Calculated properties

With DFT (PBEsol), we obtain for the (001) face of alpha-MgH$_2$ (space group P4$_2$/mnm, tetragonal) (9.0 Å thin film) an electron affinity of 2.15 eV.

With HSE06 hybrid DFT, we obtain for a (110) film of Cs2PtBr6 (about 8 Å thick) an ionization energy of 7.23 eV.

With rVV10, we obtain for a neutral hydrogen interstitial in TaNbC$_2$ (space group R-3m, rhombohedral) (28-atom supercell) a density of states within about 0.4 eV of the Fermi level of 0.315 states/eV per atom.

Calculations on Hf$_2$N$_2$S (space group P6$_3$/mmc, hexagonal) with DFT (PBEsol) yield a lowest optical phonon at the zone centre (negative if imaginary) of 53.46 cm⁻¹, a mean electronic relative permittivity of 8.878 and a long-wavelength refractive index (mean over directions) of 2.979.